Computed values

diamond-cubic Ge [Fd-3m], neutral H interstitial, 32-atom cell, from the pure elements
functional: PBE
remark: doubtful
energy of formation: 1.4 eV

hexagonal MoVS4 [P-6m2], neutral native vanadium interstitial, 24-atom cell, from the pure elements
functional: LDA
remark: doubtful: it includes the strain energy of another functional's geometry
energy of formation: -0.7 eV

trigonal CrHf2CN2 [P3m1], neutral Cr antisite on the Hf site (Cr(Hf)) (next to 3 C and 3 N), 24-atom cell, from the pure elements
functional: MACE-MPA-0 (machine-learned potential)
energy of formation: 2.3 eV

monoclinic GeSi2N4 [P21/m], neutral Ge antisite on the Si site (Ge(Si)) (site 1 of 2), 28-atom cell, from the pure elements
functional: PBE
energy of formation: 2.6 eV

cubic ZrPtSi [F-43m], neutral Li interstitial (Li(i)), 24-atom cell, from the pure elements
functional: PBE
remark: doubtful: it includes the strain energy of another functional's geometry
energy of formation: 0.9 eV

rhombohedral MgSc [R-3m], neutral native Mg interstitial (Mg(i)), 32-atom cell, Sc-rich
functional: LDA
remark: doubtful: it includes the strain energy of another functional's geometry
energy of formation: 1.3 eV

rhombohedral Mg3Zn2O5 [R-3m], neutral Zn antisite on the Mg site (Zn(Mg)) (site 1 of 2), 40-atom cell, from the pure elements
functional: MACE-MPA-0 (machine-learned potential)
energy of formation: 2.8 eV

trigonal LiScS2 [P3m1], neutral vacancy on the S sublattice (V(S)) (site 1 of 6), 36-atom cell, from the pure elements
functional: PBEsol
remark: doubtful: it includes the strain energy of another functional's geometry
energy of formation: 3.0 eV